Crystal  Symmetry  Functional  Calculated onset energy in excess of the band gap E<sub>g</sub> [eV]  Direct absorption edge (α = 10 μm⁻¹) [eV]  Absorption coefficient at 589 nm from direct transitions [per μm]  Ideal solar cell efficiency for a 0.5 μm thick absorber with direct absorption only [%]
Ba<sub>2</sub>Ag<sub>2</sub>TeSe<sub>2</sub>  C2/m, no. 12  r2SCAN+rVV10 shifted to the HSE06 gap  0.10  2.59  2.8  25.1